Calculated properties

| Crystal | Space group | Method | Remark | Maximum zone-center phonon frequency (no LO-TO splitting) [cm-1] |
|---|---|---|---|---|
| Ta<sub>5</sub>Pd | #65 | PET-MAD-S 1.6 (machine-learned potential) | without LO-TO splitting | 169 |
| NbPt8 | I4/mmm | DFT-PBEsol | without LO-TO splitting | 200 |
| CaY4Pt5 | P4/mmm | PET-OMAD-S (machine-learned potential) | without LO-TO splitting | 222 |
| Na2TaVSe4 | P-6m2 | MACE-MPA-0 (machine-learned potential) | without LO-TO splitting | 259 |
| Sn<sub>2</sub>NiF<sub>6</sub> | #147 | DFT-PBEsol | without LO-TO splitting | 406 |
| Ni<sub>6</sub>SiS<sub>2</sub> | #107 | MACE-MPA-0 (machine-learned potential) | without LO-TO splitting | 394 |
| CaAg<sub>2</sub>SnS<sub>4</sub> | #121 | MACE-MPA-0+D3(BJ) (machine-learned potential) | doubtful: it relaxed to a cell whose proportions differ from the given one's by over 8%; without LO-TO splitting | 340 |
| LaYPdCu | #216 | PET-OMat-S (machine-learned potential) | without LO-TO splitting | 128 |
| Ta2PdAl3 | P63/mmc | DFT-PBEsol | without LO-TO splitting | 534 |
| Zr<sub>4</sub>CoGa | #124 | DFT-PBEsol | without LO-TO splitting | 227 |
| Co<sub>4</sub>NiCu<sub>2</sub> | #160 | EAM (force field) | without LO-TO splitting | 307 |
| ordered Ga<sub>0.75</sub>Al<sub>0.25</sub>P<sub>0.5</sub>Sb<sub>0.5</sub> | #156 | DFT-PBEsol | without LO-TO splitting | 417 |
| Hf2TiN2 | C2/m | DFT-PBEsol | without LO-TO splitting | 612 |
| Sc<sub>2</sub>Pd<sub>2</sub>Sn | #166 | MACE-MPA-0 (machine-learned potential) | without LO-TO splitting | 217 |
| Ba<sub>3</sub>IrO<sub>7</sub> | #127 | SevenNet-0 (machine-learned potential) | without LO-TO splitting | 646 |
| Mg3Zn9Al2 | Immm | MACE-MPA-0 (machine-learned potential) | without LO-TO splitting | 254 |
| WCr<sub>3</sub>Al<sub>2</sub>C<sub>2</sub> | #156 | PET-OMat-S (machine-learned potential) | without LO-TO splitting | 647 |
| CdTiTeO<sub>6</sub> | #149 | MACE-MPA-0+D3(BJ) (machine-learned potential) | without LO-TO splitting | 679 |
| V<sub>5</sub>RhPt<sub>4</sub> | #123 | DFT-PBEsol | without LO-TO splitting | 312 |
| CrTiCN | #99 | DFT-PBEsol | without LO-TO splitting | 692 |
| CaSc<sub>4</sub>Pd<sub>5</sub> | #123 | PET-MAD-S 1.6 (machine-learned potential) | without LO-TO splitting | 250 |
| TaAuAg | #129 | PET-MAD-S 1.6 (machine-learned potential) | without LO-TO splitting | 164 |
| Ta<sub>10</sub>Nb<sub>3</sub> | #2 | PET-OMat-S (machine-learned potential) | without LO-TO splitting | 177 |
| Ta<sub>4</sub>CoAl | #124 | EAM (force field) | without LO-TO splitting | 386 |